According to ωB97M-V/SMD//B3LYP-D4, the reaction SiH<sub>2</sub>(OH)-SiH<sub>2</sub>OH + F⁻ (Si-Si cleavage, aqueous, Si cluster model) (microsolvated by 3 extra waters, 1 mol/L etchant, associative route) (remark: this method missed its lab check) has a largest free energy barrier at 25 °C measured from the reactants or any preceding minimum of 62.5 kJ mol⁻¹, a log10 of the reaction rate per bond in 1/s from the Eyring equation at 25 °C with 1 M etchant of 1.8 and a log_10 of the second-order transition-state theory rate constant per bond in M⁻¹ s⁻¹ (25 °C, dilute limit) of 1.8. According to DLPNO-CCSD(T)/CBS//B3LYP-D4 plus ωB97M-V/SMD solvation, the reaction SiH<sub>2</sub>F-SiH<sub>3</sub> + F⁻ (Si-Si cleavage, aqueous, Si cluster model) (microsolvated by 3 extra waters, 1 mol/L etchant, associative route) (remark: this method missed its lab check; rough, as its top isn't a saddle) has a largest free energy barrier at 25 °C measured from the reactants or any preceding minimum of 68.3 kJ mol⁻¹ and a log10 of the reaction rate per bond in 1/s from the Eyring equation at 25 °C with 1 M etchant of 0.8. According to ωB97M-V/SMD//B3LYP-D4, the aqueous cleavage of the Si-N bond of SiF3-N(SiH3)2 (a cluster model of silicon nitride) by water (helped by NH3) (3 further explicit waters, etchant at 1 mol/L, associative path) (remark: this method missed its lab check; ωB97M-V's Si-N barriers are far below those from measured etch rates) has a largest free energy barrier at 25 °C measured from the reactants or any preceding minimum of 58.1 kJ mol⁻¹ and a log10 of the reaction rate per bond in 1/s from the Eyring equation at 25 °C with 1 M etchant of 2.6. According to r²SCAN-D4/SMD//B3LYP-D4, the aqueous cleavage of the Si-Si bond of Si(OH)F2-SiH3 (a cluster model of silicon) by F⁻ (3 further explicit waters, etchant at 1 mol/L, an alternative to the lowest path found, associative path) (remark: this method missed its lab check) has a largest free energy barrier at 25 °C measured from the reactants or any preceding minimum of 71.1 kJ mol⁻¹. At the r²SCAN-D4/SMD//B3LYP-D4 level, Ga-P bond breaking by H2O in the water-solvated Ga(OH)<sub>2</sub>(H<sub>2</sub>O)-PH<sub>2</sub> cluster model of GaP (model with 4 extra explicit waters, bond hydrolysis in pure water) (remark: this method missed its lab check; the metal has fewer neighbors than in many solids, so may react far more easily than its film; the metal may hold too few waters; ωB97M-V's barriers on metals are below measured ones) shows a largest free energy barrier at 25 °C measured from the reactants or any preceding minimum of 59.1 kJ mol⁻¹ and a log10 k (Eyring, per bond, k in s⁻¹, 25 °C, pure water) of 2.4. According to ωB97M-V/C-PCM//B3LYP-D4, acid hydrolysis of the Zr–N bond by aqueous H<sub>3</sub>O⁺ in the Zr(OH)<sub>3</sub>-NH<sub>2</sub> cluster model of an oxidized zirconium nitride surface (with 3 extra water molecules treated explicitly, 1 mol L⁻¹ etchant, via hydrolysis) (remark: this method missed its lab check; the metal has fewer neighbors than in many solids, so may react far more easily than its film; the metal may hold too few waters; ωB97M-V's barriers on metals are below measured ones) has a largest free energy barrier at 25 °C measured from the reactants or any preceding minimum of 71.3 kJ mol⁻¹ and a log10 of the reaction rate per bond in 1/s from the Eyring equation at 25 °C with 1 M etchant of 0.3. At the r²SCAN-D4/SMD//B3LYP-D4 level, HF-mediated Si–N bond cleavage in the Si(NH<sub>2</sub>)<sub>2</sub>F-NHSiH<sub>3</sub> cluster model of SiN_x in water (no further explicit waters, etchant at 1 mol/L, associative path) (remark: this method missed its lab check; probably overstates the barrier, as another protonated group would leave first; ωB97M-V's Si-N barriers are far below those from measured etch rates) shows an effective activation Gibbs energy at 25 °C (maximum rise above the lowest preceding minimum, reactants and off-path minima included) of 125.7 kJ mol⁻¹ and a log10 of the reaction rate per bond in 1/s from the Eyring equation at 25 °C with 1 M etchant of -9.2. According to ωB97M-V/C-PCM//B3LYP-D4, the aqueous cleavage of the B-N bond of B(OH)2-NHBH2 (a cluster model of boron nitride) by water (helped by H3PO4) (extra explicit waters: 3, etchant: 1 M, mechanism: associative, path: alternative to the lowest found) (remark: this method missed its lab check) has a largest free energy barrier at 25 °C measured from the reactants or any preceding minimum of 90.3 kJ mol⁻¹.